Mg3Co2 (space group P-3m1, No. 164)
functional: PET-OMat-S (machine-learned potential)
remark: doubtful: the cell is unstable against strain in DFT
elastic tensor component C11: -9.07 GPa
elastic tensor component C12: 163.1 GPa
elastic tensor component C13: 29.20 GPa
elastic tensor component C33: 95.60 GPa
elastic tensor component C44: 6.55 GPa

InGaAs2 (space group P3m1), +0.8% biaxial strain in the (10-10) plane
functional: GFN1-xTB (tight binding)
strain energy E_s: 1.011 meV atom⁻¹
average in-plane stress (tensile positive): 0.809 GPa